cyclo[CH(O)CHCHCHCHCH]* → cyclo[CCHCH(O)CHCHCH]* + H* on Mo(321)
functional: optB88-vdW//rev-vdW-DF2
remark: the same calculation in rev-vdW-DF2 missed its lab check
activation energy (Ea) relative to the adsorbed reactant state: 1.24 eV

reaction Ru(hfac)2* → Ru(CF3C(O)CC(CF3)O)(hfac)* + H* on Ru(0001), hfac: hexafluoroacetylacetonate
functional: RPBE//rev-vdW-DF2
activation energy (Ea) relative to the adsorbed reactant state: 1.09 eV

*SiH2F → *SiHF + *H over Rh(211)
functional: rev-vdW-DF2
remark: this method missed its lab check; a bond is so stretched that an adsorbate may be little more than its pieces
activation energy (Ea) relative to the adsorbed reactant state: 0.00 eV